Calculated properties

Crystal  Space group  Functional  Shear elastic modulus [GPa]  Modulus of elasticity [GPa]
OsSbS  P2₁  r²SCAN+rVV10  103  253
Zr8Ge8Sb2AsTe5  P1  DFT (r2SCAN)  62  153
Cu₆PdO₈  Immm  DFT (r2SCAN)  28  78
Ca₂ZnGa  Pmc2₁  DFT (r2SCAN)  20  52